Computed values

formula; symmetry; system; method; remark; E_vac − EF [eV]
Y₂C; -; (101̄1)-oriented slab, ~9 Å thick, outermost Y replaced by Lu; GGA-PBEsol; -; 2.90
GaRu₃Sc₄; R3̄m, #166; (101̄0) facet, slab thickness = 6.5 Å; r²SCAN; -; 3.51
Bi₅InMg₆; P1̄, #2; (010) facet, slab thickness = 19.6 Å; HSE06; -; 3.99
NpAsS; P4/nmm, #129; (100) facet, slab thickness = 3.8 Å; GGA-PBEsol; -; 4.39
In₄CuPd; I422, #97; (100) facet, slab thickness = 13.2 Å; HSE06; -; 4.08
Al₄Ni₂PtCo; P4mm, #99; (110) facet, slab thickness = 10.2 Å; HSE06; doubtful; 4.90
GaNiV; I4mm, #107; (110) facet, slab thickness = 11.3 Å; vdW-DF3-opt1; -; 4.61
Al₆PdLa₂; P3̄m1, #164; (101̄0) facet, slab thickness = 15.7 Å; HISS; -; 3.09